{"formula": "CrNaSe2", "sg": "R-3m", "case": "(11-20) surface plane, d_slab = 3.7 Å", "xc": "DFT (r2SCAN)", "E_surf [J/m2]": 0.56}
{"formula": "FeS4Ti2", "sg": "C2/m", "case": "(110) surface plane, d_slab = 9.5 Å", "xc": "revPBE", "remark": "doubtful: it includes the strain energy of another functional's geometry", "E_surf [J/m2]": 0.68}